First-principles data

We ran DFT-LDA on BaSrTl4S4 in P2/m and found that its calculated electronic band gap is 1.38 eV.